We ran DFT (r2SCAN) on an O atom (bonded to 2 In and 1 Ga; 3.43 Å from the defect) at interstitial H (charge -1; as H on metal; nearest metals In at 1.9 Å, In at 2.0 Å, Ga at 3.2 Å, Ga at 3.3 Å and Ga at 3.4 Å) in amorphous InGaZnO4 (remark: not checked against measurements; a learned potential made the glass; usually not the lowest form at this charge; includes a lasting rearrangement of the glass; without the cell's charged background, about 0.2 eV higher per unit of positive charge; with the core hole its sign may differ) and found that its initial-state O 1s binding-energy shift (relative to its element's mean in the defect-free film) is -0.28 eV and its initial-state O 1s binding-energy shift (relative to the same atom without the defect) is 0.10 eV.